Simulation summary

PBE0-D3(BJ) on r2SCAN+rVV10 geometries run on hydrogenated amorphous silicon nitride (a-SiN:H, 20 at.% H, Si44N62H26 supercell), one CH4 molecule, lowest-energy site in one cell, centered 2.1 Å from the nearest atom of the pristine glass, shortest H–H contact 1.76 Å (remark: not checked against measurements; the glass is a bond-switching model) finished: E_sol (vs. free gas, < 0 if bound) = 0.20 eV
DFT (r2SCAN) run on zinc- and silicon-codoped wurtzite AlN, with 8.33% and 8.33% of cation sites occupied, respectively, (0001) film, biaxial strain ε = +1%, one quasi-random cation arrangement in an Al40Zn4Si4N48 cell (remark: not checked against measurements) finished: basal-plane static dielectric constant at fixed strain = 8.36, static relative permittivity ε_r along c at constant strain = 9.76
PBEsol + non-self-consistent spin-orbit coupling on rescaled r2SCAN geometries run on orthorhombic Ru2Si (Pnma, no. 62), freestanding 0.62 nm (001) film, [100] transport at 300 K, 10 atomic layers, two Si-terminated surfaces with an as-cut outer Si–Ru interlayer distance of 0.24 Å (remark: not checked against measurements) finished: width-normalized ballistic conductance at ΔE_F = -0.2 eV = 4.26 G₀/nm, width-normalized ballistic conductance at ΔE_F = -0.1 eV = 4.20 G₀/nm, width-normalized ballistic conductance at ΔE_F = +0.1 eV = 5.91 G₀/nm, width-normalized ballistic conductance at ΔE_F = +0.2 eV = 5.89 G₀/nm
DFT (r2SCAN) run on polar Pca2₁ phase of Hf0.5Zr0.5O2 with 6.25 cat.% Ga and compensating vacancies on 1.56% of O sites, (001) thin film, in-plane biaxial strain 0%, one Hf15Zr15Ga2O63 quasirandom supercell, homogeneous ferroelectric switching along the Pbcm path in which O²⁻ penetrates the cation planes (remark: not checked against measurements) finished: energy barrier for polarization reversal = 158.2 meV per formula unit, energy of the switched state referenced to the as-built state, dopants staying on the same sites = 7.2 meV per formula unit, P_sp (half the switching charge along c) = 72.5 μC cm⁻²
r2SCAN+rVV10//rev-vdW-DF2 run on CH3CCH adsorbed on the Ru(10-11) surface (remark: the same calculation in rev-vdW-DF2 missed its lab check) finished: surface binding energy of the adsorbate, E_b (negative if bound) = -3.63 eV, formation energy relative to CH4(g) and H2(g) = 1.68 eV
DD-PBE0 run on N on O's site in amorphous In-Zn oxide (In:Zn = 2:1), at an O site originally bonded to Zn at 1.90 Å, In at 2.05 Å, In at 2.08 Å (remark: a learned potential made the glass; not checked against measurements, and a related check on crystals missed; a single hole may be bound too weakly; one site in one model; includes a lasting rearrangement of the glass) finished: (0/-) CTL below the CBM = 0.81 eV, (0/-) CTL above the VBM = 1.78 eV
r2SCAN + one-dimensional multiphonon theory with HSE06 coupling run on baddeleyite-type HfO2, Fe replacing Hf, net magnetization 4 μB (q = 0), 5 μB (q = -1) (remark: the spin is unsure; the host also self-traps holes; from an extrapolated curve; near or past the s-wave limit, so it only shows fast capture; such values missed their lab check badly, and real capture can be far faster) finished: direct nonradiative multiphonon hole capture cross section at T = 300 K, initial charge state -1 = 2.7e-14 cm²
DFT (r2SCAN) run on wurtzite GaN, Ti interstitial, net magnetization 1 μB (q = +3), 2 μB (q = +2) (remark: one vibration describes it poorly; such values missed their lab check) finished: Huang–Rhys factor in charge state +3, starting from the geometry of charge state +2 = 34, effective phonon energy at charge +3, +3/+2 configuration coordinate = 18 meV, effective phonon energy at charge +2, +3/+2 configuration coordinate = 19 meV, PL band width W(0 K) for hole capture by the +2 state = 0.28 eV
r2SCAN ΔSCF on r2SCAN+rVV10 geometries run on pristine (0001) facet of α-phase Al2O3, surface Al atom (bonded to 3 O, and to As of the adsorbate; 0.2 Å above the adsorbate-free surface's top heavy atom) beside intact adsorbed AsH3, 0.73 nm⁻² coverage (remark: its lab check passed, but had no case like this; its calibration, in a metal, may not carry over) finished: binding energy E_b of the aluminum 2p3/2 level with respect to the vacuum level of the surface without adsorbates (calibrated to one measured line) = 78.50 eV
scalar-relativistic r2SCAN run on neutral Mn atom interacting with a neutral Ga atom in vacuum, lowest state found, referenced to the free atoms (remark: not checked against measurements) finished: pair interaction energy at an interatomic distance of 0.6 Å = 662.9 eV, pair interaction energy at an interatomic distance of 0.7 Å = 389.3 eV, pair interaction energy at an interatomic distance of 0.8 Å = 240.6 eV, pair interaction energy at an interatomic distance of 0.9 Å = 150.2 eV, pair interaction energy at an interatomic distance of 1 Å = 94.18 eV, pair interaction energy at an interatomic distance of 1.1 Å = 60.00 eV
r2SCAN+rVV10//rev-vdW-DF2 run on dissociation of BHOC(CF3)(CHC(CF3)(O))* into hfac* and BH* on the Rh(211) surface, hfac: hexafluoroacetylacetonate (remark: not checked against measurements; the slab's lower magnetic state isn't used) finished: energy of reaction with all species adsorbed separately = -0.16 eV
RPBE ΔSCF on r2SCAN+rVV10 geometries run on pristine TiN (100) facet, C atom (bonded to 3 H and N; one of 2 alike) of intact adsorbed HNMe2, 0.86 nm⁻² coverage (remark: its lab check passed, but had no case like this; the hole is probably overscreened in this small cell) finished: C 1s binding energy (referenced to the Fermi level, calibrated to one measured line) = 287.03 eV
r2SCAN+rVV10 run on lutetium-doped ZrO2, monoclinic P21/c polymorph, 6.25% cation-site substitution, 1.56% of O sites vacant as compensation, in-plane lattice fixed to the polar phase's (111) plane at +2% biaxial strain, most stable orientation of this phase, one Zr30Lu2O63 special quasirandom structure (remark: not checked against measurements) finished: mean strain-clamped static permittivity, electronic plus ionic = 20.8, clamped out-of-plane static dielectric constant, long axis tilted ~55° and 2-fold axis ~55° from the film normal, the normal lying within the obtuse angle = 21.2, ε_∞ (mean) = 4.95, lowest eigenvalue of the clamped static dielectric tensor = 18.0, second-largest principal static permittivity at constant strain = 21.5, largest principal static dielectric constant at fixed strain = 22.8
binary-encounter-Bethe (BEB) theory on Hartree-Fock orbitals with an ωB97M-V threshold run on gaseous ZnMe(hmds), name: (bis(trimethylsilyl)amido)(methyl)zinc (remark: not checked against measurements) finished: electron-impact ionization rate constant (Maxwellian EEDF, T_e = 2 eV) = 6.6e-16 m³/s, electron-impact ionization rate constant (Maxwellian EEDF, T_e = 3 eV) = 5.4e-15 m³/s, electron-impact ionization rate constant (Maxwellian EEDF, T_e = 5 eV) = 3.7e-14 m³/s, electron-impact ionization rate constant (Maxwellian EEDF, T_e = 10 eV) = 2.1e-13 m³/s
DFT (r2SCAN) run on Ta replacing Al at the (101)[010] STGB in θ-CuAl2, substituted for Al where the boundary is most open, one solute atom per 0.92 nm² of grain boundary (remark: not checked against measurements; a lower structure of the clean boundary exists) finished: impurity segregation energy with respect to a substitutional lattice site in bulk CuAl2 (negative if bound) = 0.18 eV
RPBE//rev-vdW-DF2 run on elementary step CH3CH(CH3)NCH* → CH3CH(CH2)NCH* + H* at the Al/Co-terminated (110) surface of CoAl (remark: not checked against measurements) finished: energy of reaction with all species adsorbed separately = 0.22 eV
r2SCAN+rVV10 with HSE06 band edges run on 2H-MoS2 (P63/mmc, no. 194), Ce replacing Mo, optimal growth conditions for doping, Ce at -6.04 eV and Mo at -2.77 eV on a chemical-potential scale where the pure elements are 0 (remark: a lower state may be missing; the defect may not keep this charge in a larger cell; not checked against measurements) finished: formation energy E_f of the defect with charge +1 for a Fermi level at the top of the valence band = 4.84 eV
PBE0-D3(BJ)//ωB97X-D3(BJ) run on the gas-phase dissociative ionization e⁻ + Ni(CO)3(thf) → Ni(CO)3 + THF⁺ + 2 e⁻, thf: tetrahydrofuran (remark: not checked against measurements) finished: thermochemical threshold at 0 K = 9.43 eV
r2SCAN+rVV10 run on clean Si(111)-2×2 with adatoms, reaction SiHCl3(g) → SiCl3* + H* (dissociative adsorption; SiCl3 goes to the Si rest atom and H to the Si adatom) at an adatom and the nearest rest atom (bare Si and bare Si), computational cell spanning 1.54 nm^2 (remark: not checked against measurements) finished: adsorption energy E_ads of the reactant (negative = exothermic) = -0.43 eV, reaction energy ΔE_r with respect to the isolated reactants = -2.17 eV
r2SCAN+rVV10 run on a free-standing (010) film of 8 cation layers cut from antipolar orthorhombic (Pbca) ZrO2, indexed on a 10.1 × 5.3 × 5.1 Å cell, bare (remark: not checked against measurements) finished: mean Bader charge of the cations in cation layer 1, counted inward from the surface and averaged over the two faces = 2.59 e, mean Bader charge of the cations in cation layer 2, counted inward from the surface and averaged over the two faces = 2.67 e, mean Bader charge of the cations in cation layer 3, counted inward from the surface and averaged over the two faces = 2.68 e, mean Bader charge of the cations in cation layer 4, counted inward from the surface and averaged over the two faces = 2.68 e
scalar-relativistic Hartree-Fock run on neutral Ge atom interacting with a neutral Nb atom in vacuum, lowest-lying state found, unrestricted orbitals (remark: unlike r2SCAN's) finished: net unpaired electron count at an internuclear distance of 1.1 Å = 3
r2SCAN with semicore states run on amorphous In-Ga-Zn oxide (In:Ga:Zn = 2:2:1), Ga atom (bonded to 4 O at 1.79 to 1.88 Å), defect-free, quenched sample 1 (remark: such values missed their lab check; a learned potential made the glass) finished: ⁷¹Ga quadrupolar coupling constant C_Q = -25.8 MHz
LAK on r2SCAN geometries run on In2O3 in the amorphous phase, O atom (bonded to 4 In; 2.78 Å from the defect) at interstitial H (charge -1; as H on metal; nearest metals In at 1.8 Å, In at 2.2 Å, In at 2.8 Å, In at 3.4 Å and In at 3.5 Å) (remark: such values missed their lab check; a learned potential made the glass; usually not the lowest form at this charge) finished: NQCC C_Q for ¹⁷O = -1.85 MHz
DFT (PBEsol) run on orthorhombic Nb5B6 (Cmmm, no. 65), after r2SCAN structural relaxation, unit cell with a < c < b finished: areal ballistic conductance for transport normal to the (001) plane = 0.573 ×10¹⁵ S/m², areal ballistic conductance for transport normal to the (100) plane = 0.635 ×10¹⁵ S/m², areal ballistic conductance for transport normal to the (010) plane = 0.589 ×10¹⁵ S/m², areal ballistic conductance for transport normal to the (110) plane = 0.635 ×10¹⁵ S/m², areal ballistic conductance for transport normal to the (101) plane = 0.589 ×10¹⁵ S/m², areal ballistic conductance for transport normal to the (011) plane = 0.573 ×10¹⁵ S/m²
PBEsol ΔSCF on r2SCAN+rVV10 geometries run on amorphous SiO2 with 4.1 OH groups/nm², Hf atom (in C2H6HfO2; bonded to 2 O, and to 3 O of the surface) of the adsorbed product of the step O-H* + O-Hf(OMe)3* → (O)2Hf(OMe)2* + MeOH (earlier: Hf(OMe)4 monomer binds at O-H and loses OMe as MeOH), 0.69 nm⁻² coverage (remark: its lab check passed, but had no case like this; one small patch, and a learned potential made the glass; the surface is metastable, as it has a lower form; its calibration, in a metal, may not carry over; the product may have lower forms; less sure for a transition metal in a compound) finished: binding energy E_b of the hafnium 4f7/2 level with respect to the vacuum level of the surface without adsorbates (calibrated to one measured line) = 22.13 eV
rev-vdW-DF2 run on elementary step SiH3CH2CHCH2* → SiH2CH2CHCH2* + H* on the Si-terminated (011) surface of IrSi (axes b < a < c) (remark: this method missed its lab check; it probably has a faster way to split) finished: E_TS − E(gas-phase reactant) = -0.96 eV
scalar-relativistic r2SCAN run on neutral Ga atom interacting with a neutral Se atom in vacuum, lowest-lying state found, unrestricted orbitals finished: mean-square total spin ⟨S²⟩ at a distance of 2 Å = 0.76
HSE06 on r2SCAN geometries run on amorphous indium gallium zinc oxide with an atomic ratio of In:Ga:Zn = 1:1:4, Zn atom (bonded to 5 O at 1.99 to 2.23 Å), defect-free, melt-quenched sample 1 (remark: such values missed their lab check; a learned potential made the glass) finished: C_Q (e²qQ/h) of ⁶⁷Zn = -14.5 MHz
harmonic transition-state theory on RPBE//rev-vdW-DF2 run on SiH2F2* → SiH2F* + F* on the Si-terminated tetragonal MoSi2(112) surface finished: log10(k_1/s⁻¹), forward step, T = 200 °C = 1.3, log10(k_1/s⁻¹), forward step, T = 300 °C = 3.1, log10(k_1/s⁻¹), forward step, T = 400 °C = 4.4, log10 of the reverse rate coefficient in s⁻¹ per surface site at 300 °C, for unit coverages of the reacting species = -4.1, reactive sticking coefficient at 300 °C (log10) = -13.0
optB88-vdW//rev-vdW-DF2 run on reaction NH* + O* → OH* + N* on Si-terminated MnP-type RhSi(011) (axes b < a < c) (remark: the same calculation in rev-vdW-DF2 missed its lab check; a lower minimum lies just before the saddle) finished: activation energy relative to the separately adsorbed reactants = 0.06 eV
ωB97X-D3(BJ) run on gaseous Ti(NEtMe), name: (ethylmethylamido)titanium (remark: a ground state's spin is unsure) finished: Ti–N separation = 1.930 Å
HSE06 on r2SCAN geometries run on amorphous InGaZnO4 of low density (4.75 g/cm³), In atom (with a share of the trapped electrons; neighbours O at 2.16, 2.16, 2.32 and 2.52 Å; nearest metal Ga at 2.70 Å; 1.8 Å from the defect) at an O vacancy (charge 0; the missing O was bonded to 2 In and 1 Ga; nearest metals Ga at 1.6 Å, In at 1.8 Å, In at 2.4 Å, Ga at 3.4 Å and In at 3.6 Å) (remark: such values missed their lab check, which had only other elements; a learned potential made the glass) finished: C_Q(¹¹⁵In) = 245 MHz, EFG asymmetry parameter η = 0.38